Simulation summary

NbNi3 (Pmmn), -1.6% biaxial strain in the (010) plane / r2SCAN / mean density of states in a window of roughly ±0.2 eV centred on EF: 0.634 states/eV per atom / ΔE vs. the undeformed cell: 8.253 meV atom⁻¹ / ⟨σ∥⟩ (tension positive): -6.950 GPa